free-standing HfO2 slab (parent phase: cubic Fm-3m, orientation: (111), cation layers: 5), in-plane lattice relaxed, with areas as cut, bare, held to its symmetry
functional: r2SCAN+rVV10
remark: not checked against measurements
energy of the crystal that it was cut from relative to the bulk monoclinic (P21/c) phase: 203.1 meV per cation